Simulation summary

[harmonic transition-state theory on RPBE//rev-vdW-DF2] the reaction SiBr* → Br* + Si* on Si-terminated C49-TiSi2(021) (axes a < c < b): log10 of the forward rate coefficient in s⁻¹ at 200 °C = 5.9, log10 of the forward rate coefficient in s⁻¹ at 300 °C = 7.0, log10 of the forward rate coefficient in s⁻¹ at 400 °C = 7.8, log10 of the reverse rate coefficient in s⁻¹ per surface site at 300 °C, for unit coverages of the reacting species = 7.0
[r2SCAN+rVV10//rev-vdW-DF2] surface step CH3C(C)CH2* + O* → CH3C(C)CH* + OH* on the (0001) face of ruthenium (remark: the same calculation in rev-vdW-DF2 missed its lab check): ETS − EIS, with the reactants adsorbed separately as the initial state = 1.57 eV
[B2GP-PLYP-D3(BJ)//ωB97X-D3(BJ)] gas-phase ion-pair formation e⁻ + CrCp2 → CrCp⁺ + Cp⁻ + e⁻ (remark: not checked against measurements): thermodynamic energy threshold E_thr at 0 K = 8.43 eV
[r2SCAN with HSE06 band edges + a polaron self-interaction correction] rutile GeO2, germanium-site aluminum (AlGe) (remark: this method missed its lab check on levels): zero-phonon line for electron capture in charge state 0 = 3.07 eV, structural relaxation energy after a defect of charge 0 captures an electron = 1.03 eV, average phonon energy ⟨ħω⟩ for electron trapping at a defect of charge 0 = 67 meV, lower bound on the HR factor for electron capture at charge 0 = 15.3, classical barrier for nonradiative electron capture in the 0 charge state = 1.01 eV, spectral width of the emission at room temperature (e⁻ capture, initial q = 0) = 0.67 eV
[ωB97M-V//ωB97X-D3(BJ)] gas-phase Al–S bond cleavage in AlS⁻ yielding Al⁻ + S (remark: not checked against measurements): fragmentation energy at 0 K = 6.51 eV
[r2SCAN+rVV10] hydrogenated amorphous silicon carbide (SiC:H) with 42% H (modelled as Si40C44H60), reaction Si-H + HF → Si-F + H2 of one molecule with one Si-H bond, at one 1.5 Å bond picked for a low product, with the attacked Si bonded to 1 H and 3 C, and the leaving H to 1 Si, at the transition state (remark: the glass is a bond-switching model): partial charge of the attacked silicon from Bader analysis = 2.75 e, Bader charge on the leaving H atom = -0.42 e, net atomic charge of the molecule's F from Bader analysis = -0.78 e, AIM charge on the hydrogen atom being transferred = 0.36 e
[PW6B95-D3(BJ)//ωB97X-D3(BJ)] gas-phase reaction ZrF4 + HCl → ZrClF3 + HF (remark: the same calculation in ωB97M-V missed its lab check on activation energies; the saddle lies below the separated products): enthalpy barrier at 298 K with respect to the free reactants on the singlet potential energy surface = 15.6 kJ mol⁻¹
[r2SCAN+rVV10//rev-vdW-DF2] reaction dmap* → CH3N(CH2)CH2CH(CH3)O* + H* on Ni(111), dmap: 1-dimethylamino-2-propoxide (remark: the same calculation in rev-vdW-DF2 missed its lab check): Ea from the adsorbed reactant = 0.90 eV
[r2SCAN+rVV10 on rescaled rev-vdW-DF2 geometries] NiSi(111) surface (Ni/Si-terminated) containing one Si_Ni defect at a depth of 0.3 Å, indices refer to a cell with b < a < c (remark: the same calculation in rev-vdW-DF2 missed its lab check on pure metals): incorporation energy of Si in place of Ni with respect to crystalline Si and ferromagnetic crystalline Ni = 1.25 eV, solute segregation energy (zero at the corresponding site 4.0 Å deep, negative where this site is more stable) = -1.27 eV
[r²SCAN] GaN, gallium-site chromium (CrGa), total magnetic moment 2 μB for q = +1 and 3 μB for q = 0: mass-weighted lattice relaxation ΔQ between the +1 and 0 charge states = 1.29 amu^½ Å, maximum atomic displacement between charge states +1 and 0 = 0.15 angstrom
[PBE0-D3(BJ)] the gas-phase reaction WCp2H2 + H2O → WCp2H(OH) + H2 (remark: not checked against measurements): enthalpy of reaction at 298 K = 39.1 kJ mol⁻¹, ΔS_rxn at 298 K and 1 bar = -30 J/(mol K)
[HSE06] Al_In-H complex near the amorphous Al2O3/bixbyite In2O3(001) interface, in the bixbyite In2O3 region, d = 3.7 Å from interface 1 (remark: one site in one model; shallow levels aren't counted): stable net charge for EF anywhere between Ev and Ec of bixbyite In2O3 = 1 e